With a mean-field microkinetic model on RPBE//rev-vdW-DF2 (worse than guessing on published processes), we obtain for Mo deposition on an Mo(110) substrate by thermal ALD with sequential exposures to MoOCl4 and then SiH(CH3)3 (doses: 10 Pa for 2 s then 100 Pa for 10 s, with 5 s purges) (remark: this model missed its lab check; some by-products' volatility is assumed; saturation is unsure, as dense layers rebuild the surface; no growth of Mo, with solid Mo4O11 favoured; that may be false, as this functional puts deposition too far uphill) a net growth per cycle (GPC) of Mo at 100 °C of 0.00 atoms/nm², a net growth per cycle (GPC) of Mo at 300 °C of 0.00 atoms/nm² and a net growth per cycle (GPC) of Mo at 400 °C of 0.00 atoms/nm².
With a mean-field microkinetic model on optB88-vdW//rev-vdW-DF2 (worse than guessing on published processes), we obtain for thermal-mode ALD of Mo3Si, step 1 MoF5, step 2 Si3H8, on the Si-terminated Mo3Si(110) growth surface (doses: 10 Pa for 2 s then 100 Pa for 10 s, with 5 s purges) (remark: this model missed its lab check; growth from the precursor alone may be false; some by-products' volatility is assumed; saturation is unsure, as dense layers rebuild the surface; self-limited growth, off the film's composition; the amount may depend on the film's assumed reach) a net growth per cycle (GPC) of Mo at 300 °C of 14 atoms/nm², a net growth per cycle (GPC) of Si at 300 °C of 29 atoms/nm², a net growth per cycle (GPC) of Mo at 400 °C of 19 atoms/nm² and a net growth per cycle (GPC) of Si at 400 °C of 38 atoms/nm².
With a mean-field microkinetic model on rev-vdW-DF2 (worse than guessing on published processes), we obtain for thermal ALD of MoSi2 on Si-terminated tetragonal MoSi2(112) using MoO2Cl2 and then SiH2I2 (doses: 10 Pa for 2 s then 100 Pa for 10 s, with 5 s purges) (remark: this model missed its lab check; some by-products' volatility is assumed; saturation is unsure, as dense layers rebuild the surface; no growth of MoSi2, with solid SiO2 favoured; that may be false, as this functional puts deposition too far uphill; not yet steady) a net growth per cycle (GPC) of Mo at 200 °C of 0.00 atoms/nm², a net growth per cycle (GPC) of Si at 200 °C of 0.00 atoms/nm², a net growth per cycle (GPC) of Mo at 300 °C of 0.00 atoms/nm² and a net growth per cycle (GPC) of Si at 300 °C of 0.025 atoms/nm².